DFT results

Formula & System & Functional & Remark & Reacting H-C distance at the transition state [Å] & Reacting Ru-O distance at the transition state [Å] & Reacting O-H distance at the transition state [Å] & Reacting Ru-C distance at the transition state [Å] \\
\hline
amorphous SiO2 with 4.1 OH per nm² & reaction O-H* + Ru(dmbd)(CO)3 → O-Ru(CO)3(dmbd·H)* (Ru(dmbd)(CO)3 = tricarbonyl(2,3-dimethylbutadiene)ruthenium) at a full inhibitor layer of bis(dimethylamino)dimethylsilane (bound by SiMe2(NMe2)2 + H* → SiC4H12N* + C2H7N; 2.1 per nm²), 1.45 nm² cell & r2SCAN+rVV10 & one patch of a glass that a learned potential made; the slab has a lower form & 1.45 & 2.20 & 1.25 & 2.29 \\